Calculated properties

Crystal, System, Functional, Remark, Result
substitutional Mg at the Ti site 1.8 Å below the Si-terminated C54-TiSi2(111) surface, unit cell with a < b < c, BEEF-vdW on rescaled rev-vdW-DF2 geometries, the same calculation in rev-vdW-DF2 missed its lab check on pure metals; the clean surface is partly reconstructed, reaction energy ΔE for host + Mg(s) → Mg-substituted host + Ti(s) 1.96 eV; segregation energy E_seg with respect to the same type of site at a depth of 4.7 Å (negative if this site is favoured) -0.89 eV
one chlorine atom incorporated on the cobalt sublattice of CoAl at 4.1 Å below the Al/Co-terminated (110) face, -, rev-vdW-DF2, this method missed its lab check on pure metals, substitution energy with Cl referenced to HCl(g) − ½ H2(g) and Co to ferromagnetic bulk Co 4.78 eV
substitutional N at the Pt site 4.0 Å below the Si-terminated PtSi(011) surface, "b < a < c setting, N relaxes off-site", BEEF-vdW on rescaled rev-vdW-DF2 geometries, the same calculation in rev-vdW-DF2 missed its lab check on pure metals, "N-on-Pt defect formation energy E_f (chemical potentials: gas-phase NH3 − 3/2 H2 for N, elemental solid for Pt) 2.16 eV"
substitutional Mo at a site 3.9 Å below the Pd(100) surface, -, r2SCAN+rVV10 on rescaled rev-vdW-DF2 geometries, the same calculation in rev-vdW-DF2 missed its lab check on pure metals, reaction energy ΔE for host + Mo(s) → Mo-substituted host + Pd(s) -1.29 eV
P-substituted Rh(100) (one host atom replaced in the top layer), -, BEEF-vdW on rescaled rev-vdW-DF2 geometries, the same calculation in rev-vdW-DF2 missed its lab check on pure metals, "P-on-Rh defect formation energy E_f (chemical potentials: gas-phase PH3 − 3/2 H2 for P, elemental solid for Rh) -1.63 eV; segregation energy E_seg with respect to the same type of site at a depth of 3.7 Å (negative if this site is favoured) -1.42 eV"
Sb-substituted Cu(100) (one host atom replaced in the top layer), -, r2SCAN+rVV10 on rescaled rev-vdW-DF2 geometries, the same calculation in rev-vdW-DF2 missed its lab check on pure metals, "Sb-on-Cu defect formation energy E_f (chemical potentials: gas-phase SbH3 − 3/2 H2 for Sb, elemental solid for Cu) -2.61 eV; segregation energy E_seg with respect to the same type of site at a depth of 5.4 Å (negative if this site is favoured) -1.88 eV"
Ta in place of one Ir atom 2.3 Å below the Al/Ir-terminated IrAl(110) surface, -, BEEF-vdW on rescaled rev-vdW-DF2 geometries, the same calculation in rev-vdW-DF2 missed its lab check on pure metals, reaction energy ΔE for host + Ta(s) → Ta-substituted host + Ir(s) 1.66 eV; segregation energy E_seg with respect to the same type of site at a depth of 4.4 Å (negative if this site is favoured) -1.25 eV
Sn in place of one Ti atom 4.0 Å below the Al-terminated Al3Ti(110) surface, Sn relaxes off the site, r2SCAN+rVV10 on rescaled rev-vdW-DF2 geometries, the same calculation in rev-vdW-DF2 missed its lab check on pure metals, "substitution energy E_sub (Sn from solid α-Sn, Ti to solid Ti) 2.64 eV"
substitutional Sn at the Mo site 0.6 Å below the Si-terminated Mo3Si(110) surface, -, BEEF-vdW on rescaled rev-vdW-DF2 geometries, the same calculation in rev-vdW-DF2 missed its lab check on pure metals, "substitution energy E_sub (Sn from solid α-Sn, Mo to solid Mo) 0.94 eV; segregation energy E_seg with respect to the same type of site at a depth of 4.1 Å (negative if this site is favoured) -1.96 eV"
single Si_Mo defect on a site 2.3 Å under the stepped (321) surface of Mo, -, RPBE on rescaled rev-vdW-DF2 geometries, the same calculation in rev-vdW-DF2 missed its lab check on pure metals, reaction energy ΔE for host + Si(s) → Si-substituted host + Mo(s) -0.35 eV; segregation energy E_seg with respect to the same type of site at a depth of 4.0 Å (negative if this site is favoured) 0.00 eV
Si-terminated ZrSi2(021) slab with O substituted at one Si site 5.6 Å below the surface, axes c < a < b, r2SCAN+rVV10 on rescaled rev-vdW-DF2 geometries, the same calculation in rev-vdW-DF2 missed its lab check on pure metals, "substitution energy ΔE_sub (O reservoir: H2O gas minus H2, Si reservoir: solid Si) 1.22 eV"
one tantalum atom incorporated on the rhodium sublattice of RhAl at 4.3 Å below the Al/Rh-terminated (110) face, -, BEEF-vdW on rescaled rev-vdW-DF2 geometries, the same calculation in rev-vdW-DF2 missed its lab check on pure metals, reaction energy ΔE for host + Ta(s) → Ta-substituted host + Rh(s) 3.47 eV
Ir on Zr's site in amorphous Ru50Zr50, mean over sites, r2SCAN, not checked against measurements; a learned potential made the glass; only 1 site gave a value, substitution energy relative to bulk Ir and bulk Zr 1.18 eV
one aluminum atom incorporated on the nickel sublattice of NiSi at 0.1 Å below the Ni/Si-terminated (010) face, "crystal axes b, a, c in order of increasing length", RPBE on rescaled rev-vdW-DF2 geometries, the same calculation in rev-vdW-DF2 missed its lab check on pure metals, Al-on-Ni substitutional formation energy E_form with chemical potentials from the elemental solids (Ni ferromagnetic) 0.52 eV; segregation energy E_seg with respect to the same type of site at a depth of 5.0 Å (negative if this site is favoured) -1.37 eV
Al substituted at the Ni position in non-crystalline Ni50Ta50, averaged over the different sites, PBEsol on r2SCAN geometries, not checked against measurements; a learned potential made the glass; only 2 sites gave a value, substitution energy relative to bulk Al and bulk Ni -0.03 eV
substitutional Pt at a site 3.1 Å below the W(100) surface, -, rev-vdW-DF2, this method missed its lab check on pure metals, reaction energy ΔE for host + Pt(s) → Pt-substituted host + W(s) 1.04 eV; segregation energy E_seg with respect to the same type of site at a depth of 4.6 Å (negative if this site is favoured) 0.30 eV
In_Ir in the first atomic plane of stepped Ir(211), -, BEEF-vdW on rescaled rev-vdW-DF2 geometries, the same calculation in rev-vdW-DF2 missed its lab check on pure metals, "In-on-Ir defect formation energy E_f (chemical potentials: gas-phase InH3 − 3/2 H2 for In, elemental solid for Ir) -3.86 eV; segregation energy E_seg with respect to the same type of site at a depth of 4.6 Å (negative if this site is favoured) -2.65 eV"
single Mo-for-W substitution 3.1 Å under the terminating Si plane of tetragonal WSi2(112), -, RPBE on rescaled rev-vdW-DF2 geometries, the same calculation in rev-vdW-DF2 missed its lab check on pure metals, reaction energy ΔE for host + Mo(s) → Mo-substituted host + W(s) -0.49 eV; segregation energy E_seg with respect to the same type of site at a depth of 5.1 Å (negative if this site is favoured) -0.01 eV
La on Ta's site in amorphous Ta50Si20N30, mean over sites, r2SCAN, not checked against measurements; a learned potential made the glass, substitution energy relative to bulk La and bulk Ta 0.89 eV
Si in place of one Mo atom 0.1 Å below the Mo/Si-terminated tetragonal MoSi2(110) surface, -, rev-vdW-DF2, this method missed its lab check on pure metals, reaction energy ΔE for host + Si(s) → Si-substituted host + Mo(s) 1.47 eV; segregation energy E_seg with respect to the same type of site at a depth of 4.6 Å (negative if this site is favoured) -2.94 eV
As in place of one Ta atom 0.8 Å below the Si-terminated TaSi2(10-12) surface, As relaxes off the site, BEEF-vdW on rescaled rev-vdW-DF2 geometries, the same calculation in rev-vdW-DF2 missed its lab check on pure metals, "As-on-Ta defect formation energy E_f (chemical potentials: gas-phase AsH3 − 3/2 H2 for As, elemental solid for Ta) 0.79 eV"
substitutional Mg at the Al site 2.7 Å below the Al-terminated γ-TiAl(110) surface, indices in the basis of the four-atom cell's lattice vectors, r2SCAN+rVV10 on rescaled rev-vdW-DF2 geometries, the same calculation in rev-vdW-DF2 missed its lab check on pure metals; the slab may have a lower magnetic state, reaction energy ΔE for host + Mg(s) → Mg-substituted host + Al(s) 1.42 eV; segregation energy E_seg with respect to the same type of site at a depth of 5.5 Å (negative if this site is favoured) -0.07 eV
Hf in place of one Ir atom 3.5 Å below the Si-terminated IrSi(011) surface, axes b < a < c, BEEF-vdW on rescaled rev-vdW-DF2 geometries, "the same calculation in rev-vdW-DF2 missed its lab check on pure metals; a whole plane shifted sideways, so it may depend on the slab's size", reaction energy ΔE for host + Hf(s) → Hf-substituted host + Ir(s) 0.25 eV
Zn in place of one Ni atom 0.7 Å below the Si-terminated NiSi2(111) surface, Zn relaxes off the site, r2SCAN+rVV10 on rescaled rev-vdW-DF2 geometries, the same calculation in rev-vdW-DF2 missed its lab check on pure metals, Zn-on-Ni substitutional formation energy E_form with chemical potentials from the elemental solids (Ni ferromagnetic) 2.15 eV; segregation energy E_seg with respect to the same type of site at a depth of 3.8 Å (negative if this site is favoured) -1.22 eV